Computed values

formula; case; functional; remark; isotropic ²⁹Si hyperfine parameter A_iso [MHz]; axial component b of the ²⁹Si hyperfine tensor (A∥ = a + 2b) [MHz]
Si; pair made of C at an interstitial site and O at an interstitial site, charge +1, spin 1/2, about Cs symmetry, nucleus: Si with 1 C at 1.81 Å and 3 Si at 2.34 to 2.39 Å, 1.81 Å from the atom with the most spin; HSE06; "sensitive to the k-mesh; rough, as it's sensitive to the k-mesh; the isotropic part lacks core polarization"; 30.0; -1.43